Simulation summary

r2SCAN on HSE06 geometries gives Tl at a substitutional site (Tl_Si) in diamond cubic Si (space group #227) (charge 0, spin 1/2, about C3v symmetry, nucleus: Si with 3 Si at 2.32 to 2.35 Å and 1 Tl at 2.53 Å, 4.14 Å from the atom with the most spin, mean of 3 alike) (remark: probably depends on the cell's size; the isotropic part lacks core polarization) a Fermi-contact hyperfine coupling a for silicon-29 of -0.27 MHz and an axial component b of the ²⁹Si hyperfine tensor (A∥ = a + 2b) of -3.07 MHz.